Simulation summary

ZnNaP [P4/nmm, #129], O at the P position / r2SCAN with HSE06 band edges (remark: further charges may be stable) / transition level above valence band (+1/-1): 1.27 eV / transition level below conduction band (+1/-1): 0.50 eV
ordered Mg0.75Zn0.25O [Pmmm, #47], H in an interstitial position / DD-RSH-CAM / transition level above valence band (+1/-1): 5.56 eV / transition level below conduction band (+1/-1): 1.23 eV
CdZnSe2 [P3m1], F on Se's site, site 1b at 1/3 2/3 0.85 / HSE06 hybrid DFT / transition level above valence band (+1/-1): 1.45 eV / transition level below conduction band (+1/-1): 0.31 eV
TbKS2 [R-3m, #166], S monovacancy / r2SCAN+rVV10 with HSE06 band edges (remark: further charges may be stable; 4f levels left out) / transition level above valence band (+2/+1): 1.81 eV / transition level below conduction band (+2/+1): 1.38 eV / transition level above valence band (+1/0): 2.80 eV / transition level below conduction band (+1/0): 0.40 eV
chalcopyrite GaAgSe2, H in an interstitial position / DD-RSH-CAM / transition level above valence band (+1/-1): 1.66 eV / transition level below conduction band (+1/-1): 0.20 eV
ordered Ge0.1875Si0.8125 [P1, #1], B at the Ge position, Wyckoff position 1a (0, 0, 0) / HSE06 hybrid DFT / transition level above valence band (0/-1): 0.03 eV / transition level below conduction band (0/-1): 1.07 eV
ordered Mg0.25Cd0.75Te [I-42m, #121], Cd-on-Te antisite defect / r2SCAN+rVV10 with HSE06 band edges (remark: further charges may be stable) / transition level above valence band (+2/0): 1.04 eV / transition level below conduction band (+2/0): 0.97 eV / transition level above valence band (0/-1): 1.91 eV / transition level below conduction band (0/-1): 0.10 eV
TlLiS [P4/nmm, #129], Pb at the Tl position / r2SCAN+rVV10 with HSE06 band edges / transition level above valence band (+1/0): 1.51 eV / transition level below conduction band (+1/0): 0.00 eV